First-principles data

Within HSE06, CaRuPtSi2 in I-4m2, No. 119 is found to have a DOS within ~0.2 eV of EF of 0.231 states/eV per atom.

NaMoCl6 in R-3, No. 148 (+3% uniaxial strain along [0001]) was studied in SCAN, where its DOS within ~0.2 eV of EF equals 0.587 states/eV per atom, its spin polarisation near the Fermi level equals 100 % and its maximum atom-resolved spin moment equals 0.954 Bohr magnetons.

Within PBEsol, PdAuZn in I4mm (+2.25% biaxial strain in the (001) plane, other dimensions held) is found to have a DOS within ~0.2 eV of EF of 0.317 states/eV per atom, a mean Fermi speed of 8.414 10⁵ m/s, an elastic strain energy of 15.11 meV/atom and an average in-plane normal stress (+ tensile, − compressive) of 6.662 GPa.

Within PBEsol+D3(BJ), Ca6InGaO2 in Fm-3m, No. 225 (at 4 GPa) is found to have a DOS within ~0.2 eV of EF of 0.750 states/eV per atom.

Within rev-vdW-DF2, Hf6TeSe3 in Amm2 (on the lattice of Ti6TeSe3) is found to have a DOS within ~0.2 eV of EF of 0.395 states/eV per atom.

SrZrPt2 in P4/mmm, No. 123 was studied in MS0, where its DOS within ~0.2 eV of EF equals 0.557 states/eV per atom.

Within LDA, Ti3Au in P4/mmm (on the lattice of Ti3Cu) is found to have a DOS within ~0.2 eV of EF of 0.912 states/eV per atom and a mean Fermi speed of 2.197 10⁵ m/s.

CaLi2In in Fm-3m (on the lattice of CaAu2In) was studied in HSE06, where its DOS within ~0.2 eV of EF equals 0.533 states/eV per atom and its mean Fermi speed equals 5.046 10⁵ m/s.

Within BEEF-vdW, Ta2NbN3 in Cm, No. 8 is found to have a DOS within ~0.2 eV of EF of 0.043 states/eV per atom.

V2SSeTe2 in R3m (on the lattice of Zr2SSeTe2) was studied in HSE06, where its DOS within ~0.2 eV of EF equals 0.425 states/eV per atom, its spin polarisation near the Fermi level equals 58.55 % and its maximum atom-resolved spin moment equals 1.997 Bohr magnetons.

BaPt2Li4 in I4/mmm, No. 139 (on the lattice of BaPt2Au4) was studied in LDA, where its DOS within ~0.2 eV of EF equals 0.612 states/eV per atom.

Within OFR2, PdAl4Si in R-3m, No. 166 is found to have a DOS within ~0.2 eV of EF of 0.313 states/eV per atom.

Within MS1, B19 WIr (+0.75% biaxial strain in the (100) plane) is found to have a DOS within ~0.2 eV of EF of 0.594 states/eV per atom, a mean Fermi speed of 5.859 10⁵ m/s, an elastic strain energy of 3.696 meV/atom and an average in-plane normal stress (+ tensile, − compressive) of 5.463 GPa.

Within HISS, SrZn2SnGe in I4mm is found to have a DOS within ~0.2 eV of EF of 0.161 states/eV per atom.

D019 Fe3Ga was studied in r2SCAN+SOC, where its DOS within ~0.2 eV of EF equals 0.543 states/eV per atom, its maximum atom-resolved spin moment equals 2.491 Bohr magnetons and its maximum absolute m_orb over all atomic sites equals 0.044 Bohr magnetons. When Fe3Ga (Fm-3m) is measured, the ordered moment is 2.18 μB (for Fe, 298 K, site D).

Within HSE12s, TiPtCu in P4/nmm, No. 129 is found to have a DOS within ~0.2 eV of EF of 0.274 states/eV per atom.

Within LDA, TiPt4Al3 in P4/mmm, No. 123 (on the lattice of TiRh4Al3) is found to have a DOS within ~0.2 eV of EF of 0.550 states/eV per atom.

Within vdW-DF-cx, Ta3Si in I4/mmm, No. 139 is found to have a DOS within ~0.2 eV of EF of 0.977 states/eV per atom.

YP2 in P6/mmm, No. 191 was studied in LDA, where its DOS within ~0.2 eV of EF equals 0.376 states/eV per atom and its mean Fermi speed equals 9.282 10⁵ m/s.

TiNiSi4 in R-3m (+1.5% uniaxial strain along [11-20]) was studied in HSE06, where its DOS within ~0.2 eV of EF equals 0.265 states/eV per atom, its elastic strain energy equals 1.510 meV/atom and its stress along the uniaxial loading direction (positive for tension) equals 2.297 GPa.

Within LDA, SnGe in P-6m2 (-0.75% uniaxial strain along [0001]) is found to have a DOS within ~0.2 eV of EF of 0.035 states/eV per atom, an elastic strain energy of 0.607 meV/atom and a stress along the uniaxial loading direction (positive for tension) of -0.952 GPa.

Within PBEsol, V2CuAl in P4/mmm, No. 123 is found to have a DOS within ~0.2 eV of EF of 0.897 states/eV per atom, a mean Fermi speed of 3.063 10⁵ m/s, an unscreened plasma energy averaged over polarisation directions of 4.791 eV, a free-carrier plasma energy in the ab plane of 5.546 eV, an unscreened plasma frequency along c of 2.714 eV and a direction-averaged ρλ of 8.297 10⁻¹⁶ Ω m².

LaRu2AsP in I4mm, No. 107 was studied in LDA, where its DOS within ~0.2 eV of EF equals 0.516 states/eV per atom.

Within PBEsol, SrCaRhGa in R3m is found to have a DOS within ~0.2 eV of EF of 0.728 states/eV per atom, a mean Fermi speed of 4.274 10⁵ m/s, a G_Hill of 9.10 GPa, a Young's modulus E in the Hill approximation of 24.80 GPa, an elastic tensor component C11 of 68.11 GPa and an elastic tensor component C12 of 48.02 GPa.